Computed values

## Ti2W2AlC3 in P63mc
PET-MAD-S 1.6 (machine-learned potential) results
ΔHf: -0.53 eV per atom

## YbCuSb2 in P4/nmm
MACE-MPA-0 (machine-learned potential) results
ΔHf: -0.52 eV per atom

## orthorhombic Ca2MgPAs in Cmc21
vdW-DF results
ΔHf: -1.20 eV per atom

## double half-Heusler Ti2Ni2InSb
r²SCAN+rVV10 results
remark: doubtful: it includes the strain energy of another functional's geometry
ΔHf: -0.56 eV per atom

## rhombohedral ScIn2Se4 in R-3m
r²SCAN+D3(BJ) results
ΔHf: -1.04 eV per atom

## HfIn2 in I41/amd
WC results
remark: doubtful: it includes the strain energy of another functional's geometry
ΔHf: -0.17 eV per atom

## CsKZn2As2 in P-3m1
r²SCAN+D4+SOC results
remark: doubtful: it includes the strain energy of another functional's geometry
ΔHf: -0.56 eV per atom

## trigonal Hf5TaC2 in P3m1
rMS-RPBEl results
ΔHf: -0.45 eV per atom

## monoclinic CuHg2GaTe2S2 in C2
SevenNet-0 (machine-learned potential) results
ΔHf: -0.27 eV per atom

## triclinic PtTeSeS3 in P-1
rVV10 results
ΔHf: -0.18 eV per atom

## α-PbO2-type GeO2
r²SCAN results
ΔHf: -1.78 eV per atom
experiment: GeO2 (phase not stated): formation enthalpy -131.7 kcal/mol (298 K)

## monoclinic LaLuW3O12 in Cc
LDA results
remark: doubtful: it includes the strain energy of another functional's geometry
ΔHf: -2.95 eV per atom

## cubic ZrPtPd4 in F-43m
SevenNet-l3i5 (machine-learned potential) results
ΔHf: -0.41 eV per atom

## NaBa2RuO6 in Fm-3m
GGA-PBEsol results
ΔHf: -1.92 eV per atom

## monoclinic Y2Sc2InN5 in C2
r²SCAN results
ΔHf: -1.64 eV per atom

## monoclinic ordered FeIn1.5Ga0.5Se4 in C2
r²SCAN results
remark: doubtful: it includes the strain energy of another functional's geometry
ΔHf: -0.59 eV per atom

## monoclinic ordered LaZnSi0.75Ge0.25 in C2
GGA-PBEsol results
ΔHf: -0.66 eV per atom

## monoclinic Sn2GeSSe5 in Cm
r²SCAN+D3(BJ) results
ΔHf: -0.36 eV per atom

## orthorhombic CoGe in Pnma
GGA-PBEsol results
ΔHf: -0.28 eV per atom

## orthorhombic ordered Ir4Mg2.5Cd0.5Si in Amm2
r²SCAN+SOC results
remark: doubtful: it includes the strain energy of another functional's geometry
ΔHf: -0.41 eV per atom

## NbRuRhAl in P4mm
GGA-PBEsol results
ΔHf: -0.62 eV per atom

## rhombohedral ordered AlP0.2As0.2Sb0.6 in R3m
MACE-MPA-0 (machine-learned potential) results
ΔHf: -0.26 eV per atom

## orthorhombic Co6Ga5Ge in Cmmm
HSE06 results
remark: doubtful: it includes the strain energy of another functional's geometry
ΔHf: -0.13 eV per atom

## cubic K2PdH6 in Fm-3m
PET-MAD-S 1.6 (machine-learned potential) results
ΔHf: -0.26 eV per atom